First-principles data

According to PET-OMAD-S (machine-learned potential), ScTiCN (R3m) has a bulk modulus of 214 GPa.

At the PET-OMAD-S+D3(BJ) (machine-learned potential) level, ordered ZnTe0.25Se0.75 (P-43m, #215) shows a bulk modulus of 64 GPa.

According to PET-OMAD-S (machine-learned potential), ordered InAs0.5Sb0.5 (P3m1, #156) has a bulk modulus of 45 GPa.

According to MACE-MPA-0+D3(BJ) (machine-learned potential), Ca2 O6 Sn1 Ti1 (P4/mmm, #123) has a bulk modulus of 178 GPa.

At the SevenNet-0 (machine-learned potential) level, Na3PN2O6 (Imm2) shows a bulk modulus of 20 GPa.

According to PET-MAD-S 1.6+D3(BJ) (machine-learned potential), ordered Ga0.8Al0.2P (R3m, #160) has a bulk modulus of 82 GPa.

According to EAM (force field), Co4 Fe1 (I4/mmm, #139) has a bulk modulus of 163 GPa.

At the rigid-ion Morse (force field) level, Co1 Mg3 O5 Zn1 (Imm2, #44) shows a bulk modulus of 171 GPa.